CuAu-ordered Ga0.5Al0.5As, Ga-site Mo, alloy with an ordered atomic arrangement by r2SCAN meta-GGA (remark: this charge state isn't settled) → Q_Bader(Mo), q = 0 0.83 e, Q_Bader(Mo), q = -1 0.70 e
rhombohedral Sb2Te3 (R-3m), Mo on Sb's site by r2SCAN+rVV10 → Q_Bader(Mo), q = 0 0.89 e
wurtzite BeO (P63mc), interstitial Mo by r2SCAN meta-GGA (remark: this charge state isn't settled) → Q_Bader(Mo), q = -2 -1.36 e
ferroelectric lithium niobate (R3c), Li-site Mo by r2SCAN meta-GGA → Q_Bader(Mo), q = +5 2.90 e, Q_Bader(Mo), q = +4 2.63 e, Q_Bader(Mo), q = +3 2.33 e, Q_Bader(Mo), q = +2 2.01 e, Q_Bader(Mo), q = +1 1.82 e, Q_Bader(Mo), q = -1 1.47 e
ordered Ga0.125Al0.875N (Cm), Al-site Mo, alloy with ordered site occupancy, 4b crystallographic site with 4 adjacent nitrogen atoms, 1.89 Å away on average by r2SCAN meta-GGA → Q_Bader(Mo), q = +3 2.34 e, Q_Bader(Mo), q = +2 2.10 e, Q_Bader(Mo), q = +1 1.84 e, Q_Bader(Mo), q = -2 0.70 e
cubic diamond (carbon), interstitial Mo by r2SCAN meta-GGA → Q_Bader(Mo), q = +1 1.45 e, Q_Bader(Mo), q = 0 1.34 e, Q_Bader(Mo), q = -1 1.27 e
sinoite (disilicon dinitride oxide), interstitial Mo by r2SCAN meta-GGA → Q_Bader(Mo), q = +3 1.76 e, Q_Bader(Mo), q = +2 1.34 e, Q_Bader(Mo), q = +1 0.88 e, Q_Bader(Mo), q = 0 0.60 e, Q_Bader(Mo), q = -1 0.27 e, Q_Bader(Mo), q = -2 -0.06 e
Pb2ZrTiO6 (R3m), Mo on Zr's site by r2SCAN meta-GGA (remark: this charge state isn't settled) → Q_Bader(Mo), q = -4 1.69 e
monoclinic HfO2 (P21/c), interstitial Mo by r2SCAN meta-GGA → Q_Bader(Mo), q = +6 2.69 e, Q_Bader(Mo), q = +5 2.43 e, Q_Bader(Mo), q = +3 1.82 e, Q_Bader(Mo), q = +2 1.44 e, Q_Bader(Mo), q = +1 1.10 e, Q_Bader(Mo), q = 0 0.76 e
quartz-type germanium dioxide, interstitial Mo by r2SCAN meta-GGA → Q_Bader(Mo), q = 0 1.71 e, Q_Bader(Mo), q = -1 1.57 e, Q_Bader(Mo), q = -2 1.47 e
tetragonal magnesium fluoride, Mg-site Mo by r2SCAN meta-GGA → Q_Bader(Mo), q = +3 2.97 e, Q_Bader(Mo), q = +2 2.61 e, Q_Bader(Mo), q = +1 2.14 e, Q_Bader(Mo), q = 0 1.53 e, Q_Bader(Mo), q = -2 0.25 e